[HSE06-D3(BJ)//r²SCAN+rVV10] (2×1) Si(100) with one hydrogen atom chemisorbed on each atom of the surface dimers, etch step (*Si)2(*SiH)SnH + HCl(g) → (*Si)(*SiH)SnHCl + *SiH (HCl breaking the Sn-Si back bond; Sn in place of the reacting Si atom), in-plane cell area of 1.18 nm² (remark: not checked against measurements): adsorption energy before reaction (negative if bound) = -0.23 eV, reaction energy (from the separated reactants to the product) = -0.04 eV
[r²SCAN+rVV10] clean Ge(001)-2x1, reaction Sb(CH3)3(g) → Sb(CH3)2* + CH3* (dissociative adsorption; the two halves go to facing atoms of two dimer rows) at whichever two nearby dimer atoms give the lowest path (bare Ge and bare Ge), surface supercell of 2.56 nm² (remark: not checked against measurements): adsorption energy before reaction (negative if bound) = -1.50 eV, reaction energy (from the separated reactants to the product) = -1.79 eV, reaction energy (from the separated reactants to the product, at the best site found) = -2.33 eV
[rev-vdW-DF2//r²SCAN+rVV10] SiO₂(101) (α-cristobalite, 4.9 single silanols/nm²), reaction O-Zr(C5H5)(NMe2)(OH)* + H2O → O-Zr(C5H5)(OH)2* + HNMe2 (co-reactant's ligand exchange; following O-H* + ZrCp(NMe2)3 → O-Zr(C5H5)(NMe2)2* + HNMe2 and then O-Zr(C5H5)(NMe2)2* + H2O → O-Zr(C5H5)(NMe2)(OH)* + HNMe2; the grafted Zr is bonded to one O of the surface), simulation cell of area 1.63 nm² (remark: not checked against measurements): adsorption energy before reaction (negative if bound) = -0.70 eV, reaction energy (from the separated reactants to the separated products) = -0.50 eV, reaction energy (from the separated reactants to the adsorbed products, before desorption) = -1.22 eV, desorption energy of the gaseous product = 0.72 eV
[HSE06-D3(BJ)//r²SCAN+rVV10] β-Si3N4(0001) with 6.0 F and 6.0 NH per nm², etch step (*N)2SiF2 + CH3F(g) → (*N)SiF3 + *N(CH3) (CH3F breaking the Si-N back bond; once the site has reacted with 1 HF; the site also has a dative bond to *NH2), 1.50 nm² cell (remark: not checked against measurements): adsorption energy before reaction (negative if bound) = -0.25 eV, reaction energy (from the separated reactants to the product) = 0.36 eV